Calculated properties

Li5NCl2 (R-3m), +1.5% uniaxial strain along [1-100], other dimensions held
functional: r²SCAN
E_strain: 0.815 meV atom⁻¹
uniaxial normal stress (compression negative): 1.254 GPa

wurtzite BeSe (P63mc), biaxially strained by +1.5% in the (0001) plane
functional: GFN1-xTB (tight binding)
E_strain: 5.278 meV atom⁻¹
average in-plane stress (σxx + σyy)/2 (tensile > 0): 3.224 GPa

Sn3SiO8 (P2), +2% uniaxial strain along [100]
functional: PBEsol
E_strain: 2.401 meV atom⁻¹
uniaxial normal stress (compression negative): 3.789 GPa

rock-salt MgO, (001) biaxial strain, ε∥ = +2.4%, ε⊥ = 0
functional: rigid-ion Morse (force field)
E_strain: 12.38 meV atom⁻¹
average in-plane stress (σxx + σyy)/2 (tensile > 0): 8.049 GPa

monoclinic CoSb2, under uniaxial strain of +2.4% in the [100] direction, other dimensions fixed
functional: SevenNet-0 (machine-learned potential)
E_strain: 4.965 meV atom⁻¹
uniaxial normal stress (compression negative): 3.135 GPa

CuPt-ordered GaAlAs2, +1.5% strain applied along the [1-100] axis
functional: PBE
E_strain: 1.693 meV atom⁻¹
uniaxial normal stress (compression negative): 1.546 GPa

Ti2CN (P4/mmm), +2% uniaxial strain along [100]
functional: PET-OMat-S (machine-learned potential)
E_strain: 4.969 meV atom⁻¹
uniaxial normal stress (compression negative): 8.052 GPa

InGa3Se2S2 (P3m1), biaxially strained by +2.4% in the (10-10) plane
functional: MACE-MPA-0+D3(BJ) (machine-learned potential)
E_strain: 6.130 meV atom⁻¹
average in-plane stress (σxx + σyy)/2 (tensile > 0): 1.550 GPa

cubic perovskite CsCdF3 (Pm-3m), biaxially strained by -1.6% in the (001) plane
functional: PBE
E_strain: 4.045 meV atom⁻¹
average in-plane stress (σxx + σyy)/2 (tensile > 0): -1.823 GPa

MnCoNi2 (Pmmm), -1% strain applied along the [100] axis
functional: MEAM (force field)
E_strain: 0.756 meV atom⁻¹
uniaxial normal stress (compression negative): -2.175 GPa

In2GaAs3 (Cc), +4.5% shear, axes [001] and [010]
functional: PBE
E_strain: 5.304 meV atom⁻¹
shearing stress (τ): 1.411 GPa

TiIr3O8 (P2/m), under uniaxial strain of +3% in the [001] direction, other dimensions fixed
functional: SevenNet-0 (machine-learned potential)
E_strain: 7.657 meV atom⁻¹
uniaxial normal stress (compression negative): 7.292 GPa

Hf2SSe3 (P-3m1), biaxially strained by +2% in the (0001) plane
functional: CHGNet 0.3.0+D3(BJ) (machine-learned potential)
E_strain: 3.536 meV atom⁻¹
average in-plane stress (σxx + σyy)/2 (tensile > 0): 1.300 GPa

perovskite KTaO3, biaxially strained by +2% in the (001) plane
functional: SevenNet-l3i5 (machine-learned potential)
E_strain: 14.05 meV atom⁻¹
average in-plane stress (σxx + σyy)/2 (tensile > 0): 8.239 GPa

Au2CuSn3 (P63/mcm), +3% biaxial strain in the (0001) plane
functional: PET-MAD-S 1.6 (machine-learned potential)
E_strain: 13.85 meV atom⁻¹
average in-plane stress (σxx + σyy)/2 (tensile > 0): 3.303 GPa

TaAg3 (Pm-3m), under uniaxial strain of +3% in the [111] direction, other dimensions fixed
functional: PET-OMat-S (machine-learned potential)
E_strain: 8.104 meV atom⁻¹
uniaxial normal stress (compression negative): 4.440 GPa

Ga6N5P (Cm), +3% strain applied along the [010] axis
functional: MACE-MPA-0 (machine-learned potential)
E_strain: 6.235 meV atom⁻¹
uniaxial normal stress (compression negative): 5.018 GPa

KCu2TaSe4 (Ama2), biaxially strained by -1% in the (010) plane
functional: PBEsol
E_strain: 1.502 meV atom⁻¹

CuCd (Pm-3m), biaxially strained by +1% in the (001) plane
functional: r²SCAN
remark: doubtful
E_strain: 1.259 meV atom⁻¹

SnGeC14 (P-4m2), -0.5% biaxial strain in the (001) plane
functional: MACE-MPA-0 (machine-learned potential)
E_strain: 0.494 meV atom⁻¹
average in-plane stress (σxx + σyy)/2 (tensile > 0): -2.165 GPa

Fe7Co3Pd3Ni (P4mm), biaxially strained by +2.4% in the (001) plane
functional: MACE-MPA-0 (machine-learned potential)
E_strain: 4.107 meV atom⁻¹
average in-plane stress (σxx + σyy)/2 (tensile > 0): 2.190 GPa

La3TaO7 (Cmmm), biaxially strained by +0.5% in the (001) plane
functional: PBE
E_strain: 0.399 meV atom⁻¹
average in-plane stress (σxx + σyy)/2 (tensile > 0): 1.032 GPa

CsPt2Se3 (R-3m), biaxially strained by -0.5% in the (0001) plane
functional: PET-OMAD-S+D3(BJ) (machine-learned potential)
E_strain: 0.295 meV atom⁻¹
average in-plane stress (σxx + σyy)/2 (tensile > 0): -0.374 GPa

ScNbO4 (Cmmm), +1.5% strain applied along the [010] axis
functional: PET-OMat-S (machine-learned potential)
E_strain: 1.973 meV atom⁻¹
uniaxial normal stress (compression negative): 3.353 GPa

GeSi2N4 (Imma), -1.2% uniaxial strain along [100]
functional: GFN1-xTB (tight binding)
E_strain: 1.667 meV atom⁻¹
uniaxial normal stress (compression negative): -4.767 GPa

TaW6 (I4/mmm), +1.5% biaxial strain in the (001) plane, other dimensions held
functional: EAM (force field)
E_strain: 14.54 meV atom⁻¹
average in-plane stress (σxx + σyy)/2 (tensile > 0): 9.297 GPa

h-BN, under uniaxial strain of +1.5% in the [1-100] direction, other dimensions fixed
functional: LDA
E_strain: 5.613 meV atom⁻¹
uniaxial normal stress (compression negative): 13.81 GPa

CuCrTe2 (P-4m2), -1% strain applied along the [100] axis
functional: SevenNet-0 (machine-learned potential)
E_strain: 0.251 meV atom⁻¹
uniaxial normal stress (compression negative): -0.269 GPa

Pb3SnS2Se2 (Pmmm), under uniaxial strain of -3% in the [100] direction, other dimensions fixed
functional: revPBE
E_strain: 6.864 meV atom⁻¹
uniaxial normal stress (compression negative): -2.607 GPa

PdSeS (Pca21), (010) biaxial strain, ε∥ = +3%, ε⊥ = 0
functional: rev-vdW-DF2
remark: doubtful
E_strain: 22.25 meV atom⁻¹

TiTaCo8Cu2 (R3m), -1% strain applied along the [0001] axis
functional: MACE-MPA-0 (machine-learned potential)
E_strain: 0.916 meV atom⁻¹
uniaxial normal stress (compression negative): -2.438 GPa

CoPt2NiSi4 (Pm), biaxially strained by -2% in the (010) plane
functional: r²SCAN
E_strain: 7.966 meV atom⁻¹
average in-plane stress (σxx + σyy)/2 (tensile > 0): -5.045 GPa